DFT results

## tetragonal CoNiIn₂ (P4/mmm), Al atom occupying a Ni lattice site, 12.5% Al-doped
LDA results
remark: doubtful
total spin moment ms of the cell: 3.719 μB

## cubic Ag₃Ga (Pm-3m), Zn atom occupying a Ga lattice site, substituted fraction x = 1/8
PBEsol results
remark: doubtful
DOS near EF (about ±0.4 eV): 0.335 states/eV per atom

## Ga2InN3 (P3m1), neutral N interstitial, 24-atom cell
LDA results
total spin moment ms of the cell: 1.042 μB
maximum site-projected spin moment: 0.487 μB

## triclinic KLi₄TaO₅ (P-1)
LDA results
remark: doubtful
electron effective mass: 3.89 m₀

## monoclinic Pt₃Ni₄ (C2/m), (100)-oriented surface, thickness t = 16.0 Å
PBE results
electron work function: 5.2 eV

## trigonal ZrTe₂ (zirconium(IV) telluride) (P-3m1), two-dimensional crystal, 1-layer-thick film
PBE+D3(BJ) results
formation energy from the elements: -0.7 eV atom⁻¹

## monoclinic SnGe₂SiO₈ (Pm)
PBEsol results
electron effective mass: 0.25 m₀

## 1T-hafnium(IV) sulfide, two-dimensional crystal, 3L
HSE06@PBE results
calculated lowest direct band-gap energy E_dir: 2.940 eV

## rhombohedral NbSiC₂ (R3m), (11-20)-oriented surface, thickness t = 6.4 Å
AM05 results
VBM depth below vacuum: 3.9 eV

## rock-salt lutetium monoselenide (Fm-3m)
PBE results
lattice parameter a: 5.615 angstrom
volumetric mass density: 9.530 g/cc
average distance from each atom to its closest neighbor: 2.807 angstrom
min. internuclear distance: 2.807 angstrom
measured: a = 5.572 Å (NaCl type, 298 K)

## YB₂ (yttrium diboride), (11-20)-oriented slab, thickness t ≈ 10 Å
r²SCAN results
electron work function: 3.0 eV

## hexagonal MnVC₂ (P-6m2), (11-20)-oriented surface, thickness t = 8.0 Å
LDA results
remark: doubtful: it includes the strain energy of another functional's geometry
surface energy σ: 3.5 J/m^2

## monoclinic Hf₂ZrSe₆ (C2/m)
MACE-MPA-0+D3(BJ) (machine-learned potential) results
atomic volume: 24 A^3/atom

## trigonal Ga₆PAs₅ (P3m1), neutral antisite P on the As sublattice (site 1 of 5), 36-atom simulation cell, with respect to the elemental phases
PBEsol results
defect formation energy: -0.2 eV

## orthorhombic NbTi₃Si₂Ge₂ (Pmmm), Al atom occupying a Ge lattice site, 12.5% Al-doped
r²SCAN results
lattice parameter a: 3.636 angstrom
b lattice parameter: 4.556 angstrom
c lattice constant: 7.525 angstrom
average distance from the dopant site to its 12 nearest neighbors: 2.766 angstrom
volumetric strain based on volume per atom: 0.082 %

## monoclinic In₅GaSe₆ (Cm)
HSE06@PBE results
calculated lowest direct band-gap energy E_dir: 0.904 eV